DFT results

When the recoil ejection of Al from the surface of clean Al(111) surface after addition of 29.0 F/nm² (kick along the outward normal to the Al atom, which has 6 Al-F and 3 Al-Al bonds to the surface and lies 0.98 Å below the highest atom, 0.83 nm² cell at 0 K) is calculated with r2SCAN meta-GGA, the mean length of its Al–F bonds with the surface prior to the kick is 1.82 Å, the mean length of its Al-Al bonds to the surface before the kick is 2.82 Å, the pre-recoil Bader charge QB of the Al that receives the kick is 2.55 e, the average net atomic charge (Bader) per Al atom bonded to it before the recoil is applied is 2.55 e and the average net atomic charge (Bader) per F atom bonded to it before the recoil is applied is -0.86 e.